Ta2O5 (I4/mmm); MACE-MPA-0 (machine-learned potential) (remark: doubtful); ΔE (vs. Pmmn phase): 124.1 meV per atom
Hg2STe (R-3m); DFT-PBE (remark: doubtful: it includes the strain energy of another functional's geometry); ΔE (vs. Pmmn phase): 15.91 meV per atom
TiNb (Pm-3m); MACE-MPA-0 (machine-learned potential); ΔE (vs. Pmmn phase): -24.93 meV per atom
CoSi (P63/mmc); DFT-PBE (remark: doubtful: it includes the strain energy of another functional's geometry); ΔE (vs. Pmmn phase): 503.0 meV per atom